DFT results

| Compound | Space group | Functional | Mean free-carrier plasma frequency ω$_{pl}$ [eV] |
|---|---|---|---|
| YPtSi | Pnma, No. 62 | r2SCAN, from the Fermi surface | 4.03 |